Computed values

## Na₃LaCl₆ [R3̄], neutral Na vacancy defect (site 1 of 2), 30-atom cell
r2SCAN+D3(BJ)-ATM results
net spin moment of the cell: 1 μB
largest spin moment on one atom: 0.151 μB

## alpha-plumbic oxide, Y at the Pb position, 1 in 8
PBEsol results
net spin moment of the cell: 1 μB
largest spin moment on one atom: 0.113 μB

## MgFe₂P₂O₈ [P1], neutral O vacancy defect (site 7 of 8), 26-atom cell
r2SCANh results
net spin moment of the cell: 16 μB
largest spin moment on one atom: 3.757 μB

## Cs₂ScCl₅ [P4/mmm], Hf at the Sc position, 1 in 4
LDA results
net spin moment of the cell: 0.998 μB
largest spin moment on one atom: 0.292 μB

## ordered Sn₀.₂₅Ge₀.₇₅O₂ [C2], Bi at the Ge position (site 2 of 2), 1 in 6
r2SCAN results
net spin moment of the cell: 1 μB
largest spin moment on one atom: 0.293 μB

## YMn₇O₁₂ [Im3̄], Pb at the Mn position (4-fold site), 1 in 14
r2SCAN results
remark: not the ground state; doubtful
net spin moment of the cell: 51 μB

## Ga₃AlP₃As [Pmm2], neutral Ga on the As site (next to 4 Al), 32-atom cell
DD-RSH-CAM results
remark: doubtful: a hybrid seldom loses a moment, so this one has probably kept a false state from its start
net spin moment of the cell: 0.000 μB
largest spin moment on one atom: 0.000 μB

## PbCl2-type calcium difluoride, Rh at the Ca position, 1 in 8
LDA results
net spin moment of the cell: 3 μB
largest spin moment on one atom: 2.389 μB

## orthorhombic perovskite lead(II) zirconate [Pbam], Ga at the Pb position (8-fold site), 1 in 8
r2SCAN+rVV10 results
net spin moment of the cell: 1 μB
largest spin moment on one atom: 0.182 μB

## sillimanite (Al₂SiO₅), As at the Si position, 1 in 4
AM05 results
net spin moment of the cell: 0.999 μB
largest spin moment on one atom: 0.233 μB

## BaOsF₆ [R3̄m], Y at the Ba position, 1 in 4
r2SCAN+rVV10 results
net spin moment of the cell: 7 μB
largest spin moment on one atom: 1.140 μB

## Y₂CrMnO₆ [P2₁/c], neutral Mn on the Y site, 40-atom cell
HSE06 results
remark: not the ground state
net spin moment of the cell: 32 μB
largest spin moment on one atom: 4.376 μB

## K₄AuCl₃ [Pm3̄m], Se at the Cl position, 1 in 12
r2SCAN+D4 results
net spin moment of the cell: 1 μB
largest spin moment on one atom: 0.753 μB

## Ga₂Al₂P₃Sb [P3m1], neutral Al on the Sb site, 32-atom cell
LDA results
remark: doubtful
net spin moment of the cell: 0.000 μB

## TaTe2H [R3m], neutral H vacancy, 28-atom cell
r2SCAN+D3(BJ) results
net spin moment of the cell: 1 μB
largest spin moment on one atom: 0.121 μB

## YLuSc2O6 [R3], neutral Lu vacancy, 40-atom cell
MS-PBEl results
net spin moment of the cell: 3 μB
largest spin moment on one atom: 0.583 μB

## ZrTiI4, neutral Zr vacancy in a sheet, 36-atom cell
PBEsol results
net spin moment of the cell: 2 μB
largest spin moment on one atom: 0.702 μB

## CdSbO₃ [R3], neutral Cd vacancy defect (site 2 of 2), 30-atom cell
r2SCAN results
remark: doubtful
net spin moment of the cell: 0.250 μB
largest spin moment on one atom: 0.040 μB

## germylpotassium [Pmn2₁], neutral H vacancy defect (site 2 of 2), 40-atom cell
LDA results
net spin moment of the cell: 1 μB
largest spin moment on one atom: 0.754 μB

## ditantalum pentoxide [Cmmm], Re at the Ta position, 1 in 8
r2SCAN results
net spin moment of the cell: 2 μB

## SrLaCoH₆ [F4̄3m], neutral Co vacancy defect, 36-atom cell
PBEsol results
remark: doubtful
net spin moment of the cell: 0.001 μB

## LiMnAsO5 [P-1], neutral As-on-Mn antisite (site 1 of 2), 32-atom cell
PBEsol results
net spin moment of the cell: 4 μB
largest spin moment on one atom: 2.943 μB

## CdIn₂SnO₆ [R3], neutral Cd on the In site (site 2 of 2), 30-atom cell
optB88-vdW results
net spin moment of the cell: 0.999 μB
largest spin moment on one atom: 0.121 μB

## In₂GaAlP₄ [Pm], Ge at the P position (site 3 of 8), 1 in 16
r2SCAN+rVV10 results
remark: doubtful
net spin moment of the cell: 0.386 μB
largest spin moment on one atom: 0.086 μB

## Sr₂AgAuO₄ [C2/m], neutral Ag on the Sr site, 24-atom cell
HSE06 results
remark: doubtful
net spin moment of the cell: 1 μB

## bismuth cuprate [P4/ncc], Se at the O position, 1 in 16
r2SCAN+D4 results
remark: not the ground state
net spin moment of the cell: 4 μB
largest spin moment on one atom: 0.633 μB

## BaFeS₂O₈ [P3̄], neutral S vacancy defect, 36-atom cell
PBEsol results
net spin moment of the cell: 12 μB
largest spin moment on one atom: 2.806 μB

## YInI₆, neutral Y vacancy defect in a sheet, 32-atom cell
r2SCAN results
net spin moment of the cell: 3 μB
largest spin moment on one atom: 0.381 μB

## NdNi₂B₂C [I4/mmm], neutral Nd vacancy defect, 30-atom cell
r2SCAN results
net spin moment of the cell: 12.86 μB
largest spin moment on one atom: 2.685 μB

## Ni₇Sn [Fm3̄m], Pt at the Ni position (next to 12 Ni), 1 in 28
MVS results
remark: doubtful
net spin moment of the cell: 14.9 μB

## Ag₂SiS₃ [Cmc2₁], Fe at the Si position, 1 in 6
r2SCAN results
remark: doubtful: the moment doesn't fit the electron count, so bands are partly filled on this k-mesh
net spin moment of the cell: 4.423 μB
largest spin moment on one atom: 3.488 μB

## ZrSn2Se6 [P-3m1], P substituting for Se (site 3 of 3), 1 in 24
rVV10 results
remark: doubtful
net spin moment of the cell: 0.933 μB